{"formula": "Sn₃Si₃N₈", "sg": "Pm", "xc": "PBEsol+D3(BJ)", "formation enthalpy [eV atom⁻¹]": -0.6}
{"formula": "MnFe₅Ni₆(100) surface", "sg": "C2/m", "case": "12.2 Å film", "xc": "DFT (r2SCAN)", "remark": "doubtful: this method may have relaxed the cell to another structure than the given one", "average DOS within approximately ±0.2 eV of the Fermi level [states/eV per atom]": 0.563, "electron spin polarization in an energy window around E_F [%]": -41.35, "largest local spin magnetic moment μ_spin [μB]": 3.583}